First-principles data

When beta-NiAl (biaxial ε∥ = +1.5%, (111) plane) is calculated with EAM (force field), the energy relative to the unstrained structure is 5.501 meV atom⁻¹ and the average in-plane stress (tensile positive) is 5.033 GPa.
When CdZnO2 [P3m1] is calculated with MACE-MPA-0 (machine-learned potential), the polycrystalline shear modulus in the Voigt-Reuss-Hill approximation is 26.46 GPa, the Young's modulus (Voigt–Reuss–Hill average) is 73.27 GPa, the C11 is 138.7 GPa, the C12 is 83.04 GPa, the C13 is 83.83 GPa and the C33 is 181.1 GPa.
We ran GFN1-xTB (tight binding) on monoclinic ZrSi5N8 [Pm, No. 6] and found that its bulk modulus B is 153 GPa.
We ran WC+SOC on cubic RhCo [Pm-3m, No. 221] and found that its DOS within ~0.2 eV of EF is 1.570 states/eV per atom, its average Fermi velocity is 2.810 10⁵ m/s and its maximum local spin moment is 2.096 μ_B.